Relaxed structures from a DFT study of these cases, among others:
- a bilayer of GaSe-type Ga2SSe (Se-Ga-Ga-S from the bottom) on SnS2 in AbC AbbA stacking; sites lettered from the bottom, anions in capitals, strained to a common lattice
- a bilayer of GaSe-type Ga2SSe (Se-Ga-Ga-S from the bottom) on SnS2 in AbC BccB stacking; sites lettered from the bottom, anions in capitals, strained to a common lattice
- a bilayer of GaSe-type Ga2SSe (Se-Ga-Ga-S from the bottom) on SnS2 midway between AbC AbbA and AbC BccB stacking; sites lettered from the bottom, anions in capitals, strained to a common lattice
- a bilayer of GaSe-type Ga2SSe (Se-Ga-Ga-S from the bottom) on SnS2 in AbC CaaC stacking; sites lettered from the bottom, anions in capitals, strained to a common lattice
- a bilayer of GaSe-type Ga2SSe (Se-Ga-Ga-S from the bottom) on SnS2 sliding from AbC AbbA to AbC BccB stacking; sites lettered from the bottom, anions in capitals, strained to a common lattice
- a bilayer of GaSe-type Ga2SSe (Se-Ga-Ga-S from the bottom) on SnS2 with its upper layer shifted 1/6 of the cell's long diagonal from AbC CaaC stacking; sites lettered from the bottom, anions in capitals, strained to a common lattice
- a bilayer of GaSe-type Ga2SSe (Se-Ga-Ga-S from the bottom) on SnS2 with its upper layer shifted 5/12 of the cell's long diagonal from AbC CaaC stacking; sites lettered from the bottom, anions in capitals, strained to a common lattice
- a bilayer of GaSe-type Ga2SSe (Se-Ga-Ga-S from the bottom) on SnS2 with its upper layer shifted 7/12 of the cell's long diagonal from AbC CaaC stacking; sites lettered from the bottom, anions in capitals, strained to a common lattice

They can include metastable forms, forms that only their symmetry keeps from distorting, and reference structures, such as a clean host or a free molecule. Many lattices were held, and may come from another functional.

A free-standing sheet (2 Ga, 3 S, 1 Se and 1 Sn atoms), relaxed in r2SCAN+rVV10:
7
Lattice="3.1695 -1.8299 0 3.1695 1.8299 0 0 0 25" pbc="T T F"
S 0 0 6.751
Sn 2.113 0 8.217
S 4.226 0 9.684
Se 4.226 0 13.542
Ga 0 0 14.746
Ga 0 0 17.18
S 4.226 0 18.218

A free-standing sheet (2 Ga, 3 S, 1 Se and 1 Sn atoms), relaxed in r2SCAN+rVV10 with the layers' lateral shift held:
7
Lattice="3.1695 -1.8299 0 3.1695 1.8299 0 0 0 25" pbc="T T F"
S 0.005 0 6.901
Sn 2.116 0 8.367
S 4.218 0 9.834
Se 5.296 0 13.41
Ga 1.066 0 14.614
Ga 1.045 0 17.048
S 5.271 0 18.086

A free-standing sheet (2 Ga, 3 S, 1 Se and 1 Sn atoms), relaxed in r2SCAN+rVV10:
7
Lattice="3.1695 -1.8299 0 3.1695 1.8299 0 0 0 25" pbc="T T F"
S 0 0 7.087
Sn 2.113 0 8.553
S 4.226 0 10.021
Se 0 0 13.206
Ga 2.113 0 14.409
Ga 2.113 0 16.844
S 0 0 17.882

A free-standing sheet (2 Ga, 3 S, 1 Se and 1 Sn atoms), relaxed in r2SCAN+rVV10 with the layers' lateral shift held:
7
Lattice="3.1695 -1.8299 0 3.1695 1.8299 0 0 0 25" pbc="T T F"
S 6.336 0 7.055
Sn 2.111 0 8.521
S 4.231 0 9.989
Se 0.524 0 13.247
Ga 2.639 0 14.45
Ga 2.645 0 16.885
S 0.532 0 17.923

A free-standing sheet (2 Ga, 3 S, 1 Se and 1 Sn atoms), relaxed in r2SCAN+rVV10 with the layers' lateral shift held:
7
Lattice="3.1695 -1.8299 0 3.1695 1.8299 0 0 0 25" pbc="T T F"
S 6.337 0 7.028
Sn 2.112 0 8.493
S 4.229 0 9.961
Se 1.058 0 13.274
Ga 3.173 0 14.477
Ga 3.167 0 16.911
S 1.054 0 17.949

A free-standing sheet (2 Ga, 3 S, 1 Se and 1 Sn atoms), relaxed in r2SCAN+rVV10 with the layers' lateral shift held:
7
Lattice="3.1695 -1.8299 0 3.1695 1.8299 0 0 0 25" pbc="T T F"
S 0 0 7.053
Sn 2.113 0 8.518
S 4.225 0 9.985
Se 1.593 0 13.25
Ga 3.705 0 14.452
Ga 3.69 0 16.887
S 1.578 0 17.925

A free-standing sheet (2 Ga, 3 S, 1 Se and 1 Sn atoms), relaxed in r2SCAN+rVV10:
7
Lattice="3.1695 -1.8299 0 3.1695 1.8299 0 0 0 25" pbc="T T F"
S 0 0 7.079
Sn 2.113 0 8.544
S 4.226 0 10.011
Se 2.113 0 13.214
Ga 4.226 0 14.416
Ga 4.226 0 16.85
S 2.113 0 17.888

A free-standing sheet (2 Ga, 3 S, 1 Se and 1 Sn atoms), relaxed in r2SCAN+rVV10 with the layers' lateral shift held:
7
Lattice="3.1695 -1.8299 0 3.1695 1.8299 0 0 0 25" pbc="T T F"
S 6.335 0 6.902
Sn 2.111 0 8.368
S 4.233 0 9.835
Se 3.155 0 13.409
Ga 5.271 0 14.613
Ga 5.295 0 17.047
S 3.183 0 18.086

A free-standing sheet (2 Ga, 3 S, 1 Se and 1 Sn atoms), relaxed in rev-vdW-DF2:
7
Lattice="3.191 -1.8423 0 3.191 1.8423 0 0 0 25" pbc="T T F"
S 0 0 6.756
Sn 2.127 0 8.24
S 4.255 0 9.727
Se 4.255 0 13.492
Ga 0 0 14.719
Ga 0 0 17.171
S 4.255 0 18.226

A free-standing sheet (2 Ga, 3 S, 1 Se and 1 Sn atoms), relaxed in rev-vdW-DF2 with the layers' lateral shift held:
7
Lattice="3.191 -1.8423 0 3.191 1.8423 0 0 0 25" pbc="T T F"
S 0.007 0 6.902
Sn 2.131 0 8.385
S 4.245 0 9.872
Se 5.333 0 13.363
Ga 1.073 0 14.59
Ga 1.052 0 17.042
S 5.306 0 18.097

A free-standing sheet (2 Ga, 3 S, 1 Se and 1 Sn atoms), relaxed in rev-vdW-DF2:
7
Lattice="3.191 -1.8423 0 3.191 1.8423 0 0 0 25" pbc="T T F"
S 0 0 7.11
Sn 2.127 0 8.593
S 4.255 0 10.081
Se 0 0 13.142
Ga 2.127 0 14.368
Ga 2.127 0 16.82
S 0 0 17.875

A free-standing sheet (2 Ga, 3 S, 1 Se and 1 Sn atoms), relaxed in rev-vdW-DF2 with the layers' lateral shift held:
7
Lattice="3.191 -1.8423 0 3.191 1.8423 0 0 0 25" pbc="T T F"
S 6.376 0 7.079
Sn 2.125 0 8.563
S 4.263 0 10.05
Se 0.526 0 13.183
Ga 2.656 0 14.409
Ga 2.663 0 16.861
S 0.536 0 17.916

A free-standing sheet (2 Ga, 3 S, 1 Se and 1 Sn atoms), relaxed in rev-vdW-DF2 with the layers' lateral shift held:
7
Lattice="3.191 -1.8423 0 3.191 1.8423 0 0 0 25" pbc="T T F"
S 6.378 0 7.037
Sn 2.126 0 8.52
S 4.26 0 10.008
Se 1.065 0 13.22
Ga 3.194 0 14.446
Ga 3.188 0 16.898
S 1.061 0 17.953

A free-standing sheet (2 Ga, 3 S, 1 Se and 1 Sn atoms), relaxed in rev-vdW-DF2 with the layers' lateral shift held:
7
Lattice="3.191 -1.8423 0 3.191 1.8423 0 0 0 25" pbc="T T F"
S 0 0 7.061
Sn 2.128 0 8.543
S 4.254 0 10.03
Se 1.603 0 13.197
Ga 3.73 0 14.423
Ga 3.715 0 16.875
S 1.588 0 17.93

A free-standing sheet (2 Ga, 3 S, 1 Se and 1 Sn atoms), relaxed in rev-vdW-DF2:
7
Lattice="3.191 -1.8423 0 3.191 1.8423 0 0 0 25" pbc="T T F"
S 0 0 7.084
Sn 2.127 0 8.566
S 4.255 0 10.053
Se 2.127 0 13.162
Ga 4.255 0 14.388
Ga 4.255 0 16.84
S 2.127 0 17.895

A free-standing sheet (2 Ga, 3 S, 1 Se and 1 Sn atoms), relaxed in rev-vdW-DF2 with the layers' lateral shift held:
7
Lattice="3.191 -1.8423 0 3.191 1.8423 0 0 0 25" pbc="T T F"
S 6.377 0 6.899
Sn 2.125 0 8.383
S 4.262 0 9.87
Se 3.175 0 13.365
Ga 5.307 0 14.592
Ga 5.332 0 17.044
S 3.205 0 18.099

A free-standing sheet (2 Ga, 3 S, 1 Se and 1 Sn atoms), relaxed in optB86b-vdW:
7
Lattice="3.1842 -1.8384 0 3.1842 1.8384 0 0 0 25" pbc="T T F"
S 0 0 6.757
Sn 2.123 0 8.242
S 4.246 0 9.73
Se 4.246 0 13.491
Ga 0 0 14.721
Ga 0 0 17.168
S 4.246 0 18.225

A free-standing sheet (2 Ga, 3 S, 1 Se and 1 Sn atoms), relaxed in optB86b-vdW with the layers' lateral shift held:
7
Lattice="3.1842 -1.8384 0 3.1842 1.8384 0 0 0 25" pbc="T T F"
S 0.007 0 6.902
Sn 2.126 0 8.387
S 4.236 0 9.875
Se 5.322 0 13.363
Ga 1.072 0 14.593
Ga 1.049 0 17.04
S 5.294 0 18.097

A free-standing sheet (2 Ga, 3 S, 1 Se and 1 Sn atoms), relaxed in optB86b-vdW:
7
Lattice="3.1842 -1.8384 0 3.1842 1.8384 0 0 0 25" pbc="T T F"
S 0 0 7.102
Sn 2.123 0 8.587
S 4.246 0 10.075
Se 0 0 13.148
Ga 2.123 0 14.376
Ga 2.123 0 16.825
S 0 0 17.882

A free-standing sheet (2 Ga, 3 S, 1 Se and 1 Sn atoms), relaxed in optB86b-vdW with the layers' lateral shift held:
7
Lattice="3.1842 -1.8384 0 3.1842 1.8384 0 0 0 25" pbc="T T F"
S 6.363 0 7.075
Sn 2.12 0 8.56
S 4.253 0 10.048
Se 0.524 0 13.186
Ga 2.65 0 14.414
Ga 2.658 0 16.862
S 0.535 0 17.919

A free-standing sheet (2 Ga, 3 S, 1 Se and 1 Sn atoms), relaxed in optB86b-vdW with the layers' lateral shift held:
7
Lattice="3.1842 -1.8384 0 3.1842 1.8384 0 0 0 25" pbc="T T F"
S 6.365 0 7.033
Sn 2.121 0 8.517
S 4.251 0 10.005
Se 1.063 0 13.223
Ga 3.187 0 14.452
Ga 3.182 0 16.9
S 1.059 0 17.957

A free-standing sheet (2 Ga, 3 S, 1 Se and 1 Sn atoms), relaxed in optB86b-vdW with the layers' lateral shift held:
7
Lattice="3.1842 -1.8384 0 3.1842 1.8384 0 0 0 25" pbc="T T F"
S 0 0 7.057
Sn 2.123 0 8.541
S 4.245 0 10.029
Se 1.6 0 13.201
Ga 3.722 0 14.429
Ga 3.707 0 16.876
S 1.585 0 17.933

A free-standing sheet (2 Ga, 3 S, 1 Se and 1 Sn atoms), relaxed in optB86b-vdW:
7
Lattice="3.1842 -1.8384 0 3.1842 1.8384 0 0 0 25" pbc="T T F"
S 0 0 7.079
Sn 2.123 0 8.563
S 4.246 0 10.051
Se 2.123 0 13.166
Ga 4.246 0 14.394
Ga 4.246 0 16.842
S 2.123 0 17.899

A free-standing sheet (2 Ga, 3 S, 1 Se and 1 Sn atoms), relaxed in optB86b-vdW with the layers' lateral shift held:
7
Lattice="3.1842 -1.8384 0 3.1842 1.8384 0 0 0 25" pbc="T T F"
S 6.364 0 6.899
Sn 2.12 0 8.384
S 4.253 0 9.872
Se 3.168 0 13.365
Ga 5.295 0 14.594
Ga 5.321 0 17.042
S 3.199 0 18.099

A free-standing sheet (2 Ga, 3 S, 1 Se and 1 Sn atoms), relaxed in LDA:
7
Lattice="3.1348 -1.8098 0 3.1348 1.8098 0 0 0 25" pbc="T T F"
S 0 0 6.832
Sn 2.09 0 8.303
S 4.18 0 9.776
Se 4.18 0 13.5
Ga 0 0 14.709
Ga 0 0 17.115
S 4.18 0 18.156

A free-standing sheet (2 Ga, 3 S, 1 Se and 1 Sn atoms), relaxed in LDA with the layers' lateral shift held:
7
Lattice="3.1348 -1.8098 0 3.1348 1.8098 0 0 0 25" pbc="T T F"
S 0.006 0 6.991
Sn 2.093 0 8.461
S 4.171 0 9.936
Se 5.236 0 13.362
Ga 1.052 0 14.571
Ga 1.036 0 16.977
S 5.215 0 18.018

A free-standing sheet (2 Ga, 3 S, 1 Se and 1 Sn atoms), relaxed in LDA:
7
Lattice="3.1348 -1.8098 0 3.1348 1.8098 0 0 0 25" pbc="T T F"
S 0 0 7.238
Sn 2.09 0 8.708
S 4.18 0 10.185
Se 0 0 13.113
Ga 2.09 0 14.322
Ga 2.09 0 16.729
S 0 0 17.769

A free-standing sheet (2 Ga, 3 S, 1 Se and 1 Sn atoms), relaxed in LDA with the layers' lateral shift held:
7
Lattice="3.1348 -1.8098 0 3.1348 1.8098 0 0 0 25" pbc="T T F"
S 6.264 0 7.195
Sn 2.087 0 8.665
S 4.188 0 10.141
Se 0.518 0 13.162
Ga 2.611 0 14.371
Ga 2.615 0 16.778
S 0.526 0 17.818

A free-standing sheet (2 Ga, 3 S, 1 Se and 1 Sn atoms), relaxed in LDA with the layers' lateral shift held:
7
Lattice="3.1348 -1.8098 0 3.1348 1.8098 0 0 0 25" pbc="T T F"
S 6.266 0 7.152
Sn 2.088 0 8.622
S 4.185 0 10.098
Se 1.048 0 13.2
Ga 3.139 0 14.409
Ga 3.131 0 16.816
S 1.042 0 17.856

A free-standing sheet (2 Ga, 3 S, 1 Se and 1 Sn atoms), relaxed in LDA with the layers' lateral shift held:
7
Lattice="3.1348 -1.8098 0 3.1348 1.8098 0 0 0 25" pbc="T T F"
S 0 0 7.18
Sn 2.09 0 8.649
S 4.18 0 10.125
Se 1.576 0 13.174
Ga 3.665 0 14.383
Ga 3.649 0 16.789
S 1.559 0 17.83

A free-standing sheet (2 Ga, 3 S, 1 Se and 1 Sn atoms), relaxed in LDA:
7
Lattice="3.1348 -1.8098 0 3.1348 1.8098 0 0 0 25" pbc="T T F"
S 0 0 7.21
Sn 2.09 0 8.679
S 4.18 0 10.154
Se 2.09 0 13.135
Ga 4.18 0 14.344
Ga 4.18 0 16.751
S 2.09 0 17.791

A free-standing sheet (2 Ga, 3 S, 1 Se and 1 Sn atoms), relaxed in LDA with the layers' lateral shift held:
7
Lattice="3.1348 -1.8098 0 3.1348 1.8098 0 0 0 25" pbc="T T F"
S 6.266 0 6.991
Sn 2.088 0 8.461
S 4.185 0 9.935
Se 3.123 0 13.362
Ga 5.215 0 14.571
Ga 5.235 0 16.977
S 3.145 0 18.018

A free-standing sheet (2 Ga, 3 S, 1 Se and 1 Sn atoms), relaxed in r2SCAN+rVV10 with the layers' lateral shift held:
7
Lattice="3.1695 -1.8299 0 3.1695 1.8299 0 0 0 25" pbc="T T F"
S 3.168 1.824 6.975
Sn 2.112 -0.003 8.441
S 4.228 0.008 9.908
Se 1.058 0.444 13.333
Ga 3.172 0.449 14.537
Ga 3.168 0.468 16.971
S 1.054 0.468 18.009
